First-principles data

Sr5Ca3Ni4 [P1]
functional: r2SCAN meta-GGA
D(E) averaged from about 0.4 eV below to about 0.4 eV above EF: 0.857 states/eV per atom
energy relative to the composition-weighted average of Ca2Ni and Sr2Ni in their C2/m forms: 6.791 meV per atom

Ir2Ni8Zn [C2/m]
functional: BEEF-vdW
D(E) averaged from about 0.4 eV below to about 0.4 eV above EF: 1.528 states/eV per atom

AuAg14Bi [Amm2], neutral Ag vacancy (site 3 of 7), 32-atom cell
functional: DFT-LDA
D(E) averaged from about 0.4 eV below to about 0.4 eV above EF: 0.297 states/eV per atom

SrAuAs [P-6m2], neutral As on the Au site, calculated in a cell of 24 atoms
functional: rMS-RPBEl
D(E) averaged from about 0.4 eV below to about 0.4 eV above EF: 0.212 states/eV per atom

A15 V3Ir, Pb replacing Ir, x_Pb = 12.5%
functional: DFT (PBEsol)
D(E) averaged from about 0.4 eV below to about 0.4 eV above EF: 0.916 states/eV per atom

Co2PtNi8 [C2/m]
functional: HISS
D(E) averaged from about 0.4 eV below to about 0.4 eV above EF: 0.272 states/eV per atom

MoGeSi [P4/nmm], neutral Ge on the Si site, calculated in a cell of 24 atoms
functional: DFT-LDA
D(E) averaged from about 0.4 eV below to about 0.4 eV above EF: 0.152 states/eV per atom

MnFeGe [Pmmn], Al replacing Fe, 1 out of 8
functional: r2SCAN meta-GGA
D(E) averaged from about 0.4 eV below to about 0.4 eV above EF: 0.520 states/eV per atom
spin polarisation near the Fermi level: -26.50 %
total spin magnetic moment of the cell: 41.04 μ_B
maximum site-projected spin moment: 3.408 μ_B

V3RhAu [I4mm], Ag replacing Rh, 1 out of 5
functional: DFT-LDA
D(E) averaged from about 0.4 eV below to about 0.4 eV above EF: 0.902 states/eV per atom

Ti4Nb3C3N4 [I4mm], P replacing N (next to 1 Nb and 5 Ti), x_P = 25%
functional: optPBE-vdW
remark: doubtful: the average over energy may be far from the value at the Fermi level itself, and can even change the other way
D(E) averaged from about 0.4 eV below to about 0.4 eV above EF: 0.426 states/eV per atom

HfNbWC3 [P3m1], Ti substituting for Hf, 1 in 4
functional: SG4
D(E) averaged from about 0.4 eV below to about 0.4 eV above EF: 0.294 states/eV per atom

Sc4Au2CuGa [R-3m]
functional: HSE06 hybrid DFT
D(E) averaged from about 0.4 eV below to about 0.4 eV above EF: 0.484 states/eV per atom

Ta3In [Pm-3n]
functional: HSE06 hybrid DFT
D(E) averaged from about 0.4 eV below to about 0.4 eV above EF: 1.030 states/eV per atom

Au2Ag [I4/mmm], neutral B interstitial, calculated in a cell of 27 atoms
functional: DFT (PBEsol)
D(E) averaged from about 0.4 eV below to about 0.4 eV above EF: 0.302 states/eV per atom

Pb4ZnCdSn2Te8 [I4/mmm]
functional: DFT-LDA
remark: doubtful
D(E) averaged from about 0.4 eV below to about 0.4 eV above EF: 0.279 states/eV per atom

TiRh2Sn [I4/mmm], neutral Rh vacancy, 32-atom cell
functional: SOGGA11
remark: doubtful: the average over energy may be far from the value at the Fermi level itself, and can even change the other way
D(E) averaged from about 0.4 eV below to about 0.4 eV above EF: 0.502 states/eV per atom